Compound  Space group  Functional  Calculated minimum direct band gap [eV]
RhBO3  R-3c, rhombohedral  r2SCAN meta-GGA  1.65